Computed values

We ran r2SCAN+rVV10 on SrHfP2 (R-3m) and found that its density is 6.05 g/cm³, its cohesive energy is 5.34 eV/atom and its states at Fermi level is 0.098 per eV per atom.
When ScTi2N3 (P-3m1) (spin-orbit: if heavy) is calculated with phonons alone in r2SCAN, at 300 K, the phonon-limited resistivity at 300 K in r2SCAN, with any correction for spin-orbit coupling is 27.33 μΩ cm and the mean free path of electrons at 300 K in r2SCAN, with any correction for spin-orbit coupling is 4.8 nm.
When Mg2IrTcO6 (P1) is calculated with r2SCAN, the largest atomic moment is 1.24 μB, the magnetisation is 0.22 T and the lead of parallel spins over the best other order is 2 meV per magnetic atom.
We ran r2SCAN, from the Fermi surface on C11b rhenium disilicide and found that its mean plasma frequency is 6.45 eV.